| Crystal | Space group | Theory | Mean Ag spin magnetic moment including the spin polarization it induces [Bohr magnetons] |
|---|---|---|---|
| Li2AgP2O7 | C2/c, monoclinic | r²SCAN | 1 |